r2SCAN+rVV10 predicts that the reaction O-Sn(OMe)3* + H2O → O-Sn(OH)(OMe)2* + MeOH (co-reactant's ligand exchange; following O-H* + Sn(OMe)4 → O-Sn(OMe)3* + MeOH; the grafted Sn is bonded to one O and one OH of the surface) on amorphous InGaZnO4 with 6.9 OH per nm² (1.16 nm² cell) (remark: not checked against measurements; one patch of a glass that a learned potential made) has an E_ads of the unreacted molecule (negative = bound) of -1.13 eV, a reaction energy after desorption of the gaseous product, relative to the separated reactants of 0.23 eV, an E_rxn at the most stable site found (separated products vs. separated reactants) of -0.01 eV, a reaction energy ΔE, separated reactants → adsorbed products (before desorption) of -0.72 eV and a product desorption energy of 0.94 eV.